Simulation summary

We ran PET-MAD-S 1.6 (machine-learned potential) on Cu2HgGeSe3Te (#8) and found that its B0 is 56 GPa. We ran rVV10 on ZrSnS2Se2 (#12) and found that its B0 is 35 GPa. When MgZrNi4 (#216) is calculated with DFT-r2SCAN, the B0 is 166 GPa. When BeMgO2 (#122) is calculated with DFT (LDA), the B0 is 168 GPa. We ran DFT-PBEsol on Ag3NO3Se (R3c) and found that its B0 is 52 GPa. We ran GFN1-xTB (tight binding) on Pt16ZrBi (#12) and found that its B0 is 166 GPa. We ran DFT-PBEsol on La2PdPtGa4Al8 (#139) and found that its B0 is 98 GPa. When Sr2NiTaO6 (#225) is calculated with DFT-PBEsol, the B0 is 176 GPa. When CuMn2Al3 (#123) is calculated with SevenNet-0 (machine-learned potential), the B0 is 147 GPa. We ran PET-MAD-S 1.6+D3(BJ) (machine-learned potential) on BeHg3S2Se2 (#160) and found that its B0 is 57 GPa. We ran DFT-PBEsol on BaZrP2 (#166) and found that its B0 is 77 GPa. We ran MACE-MPA-0 (machine-learned potential) on VCrMo2C2N2 (#164) and found that its B0 is 391 GPa.